Simulation summary

| Compound | Symmetry | System | Theory | Remark | Result |
|---|---|---|---|---|---|
| bixbyite In₂O₃ | Ia3̄ | nitrogen–nitrogen defect pair (N_O–N_O), charge +2, spin 1, about C2 symmetry, nucleus: O with 4 In at 2.16 to 2.23 Å, 2.83 Å from the atom with the most spin, mean of 2 alike | r2SCAN on HSE06 geometries | in a test radical the isotropic part was over 25% off the all-electron value | ¹⁷O isotropic hyperfine coupling constant -7.34 MHz; ¹⁷O anisotropic HFCC A_aniso (A∥ = A_iso + 2A_aniso) -1.60 MHz |
| the reaction HI* → H* + I* on Ru(0001) precovered with 2.0 CH2CHCHCH2 per nm² | - | 1.02 nm² cell | harmonic transition-state theory on r2SCAN+rVV10//rev-vdW-DF2 | the same calculation in rev-vdW-DF2 missed its lab check on clean surfaces' barriers | log10(k_f/s⁻¹) at 200 °C 11.8; log10(k_f/s⁻¹) at 300 °C 12.0; log10(k_f/s⁻¹) at 400 °C 12.1; lg(k_rev/s⁻¹) at 300 °C, site-normalised, unit coverages -10.2 |